Calculated properties

1. tetragonal spinel Mn2FeO4: r2SCAN+U main component Vzz of the EFG tensor at Mn -1.47 ×10²¹ V/m², (Vxx − Vyy)/Vzz at the Mn site 0.61, magnitude of the Mn quadrupole coupling constant 11.7 MHz, max. NQR freq. (Mn) 3.30 MHz, main component Vzz of the EFG tensor at Fe 16.4 ×10²¹ V/m², (Vxx − Vyy)/Vzz at the Fe site 0.00